Computed values

According to PBEsol on r2SCAN+rVV10 geometries, the (11-20) 180° domain wall in wurtzite Al0.958La0.042N ((11-20) armchair IDB, one 240-site random-alloy cell) (remark: not checked against measurements) has a domain-wall energy of 263 mJ/m² and a mean barrier for sideways motion of the flat domain wall by one step of 261 mJ/m². According to DFT (PBEsol), the Pca21-HfO2 90° domain wall (head-to-tail, (011) plane) (a twin that exchanges b and c, by the operation (-a,c,b)) (remark: not checked against measurements) has a domain-wall energy of 585.4 mJ/m², a barrier to translate the whole wall by one step with each O remaining in its original cation tetrahedron of 129.6 mJ/m² and a cross-wall polarization change (O staying in its cation tetrahedron) of 77.1 μC cm⁻².